Calculated properties

* B2HfMo (Amm2): PBEsol logarithmic mean energy of the phonons that couple 31.4 meV, product of λ and the phonons' mean square energy 235 meV²
* AgInTe4Zn2 (Pmn21): r²SCAN+rVV10 density 5.85 g/cm³, energy above competing phases 12 meV/atom, cohesive energy 2.82 eV/atom